Formula & Space group & Case & Theory & Remark & Result \\
\hline
AuAgSb & F-43m & (110) surface, 4.5 Å film & optB88-vdW & - & density of states within about 0.2 eV of the Fermi level 0.535 states/eV per atom \\
Sc2In3N5 & R3m & (11-20) facet, 5.2 Å film & LDA & doubtful: it includes the strain energy of another functional's geometry & surface energy 1.72 J/m2 \\